* an isolated pair of neutral C and Lu atoms, lowest electronic state found, relative to the separate atoms: scalar-relativistic CCSD(T) (remark: not checked against measurements) interaction energy (0.6 Å apart) 360.8 eV, interaction energy (0.7 Å apart) 207.2 eV, interaction energy (0.8 Å apart) 119.2 eV, interaction energy (0.9 Å apart) 68.46 eV, interaction energy (1 Å apart) 39.48 eV, interaction energy (1.1 Å apart) 22.83 eV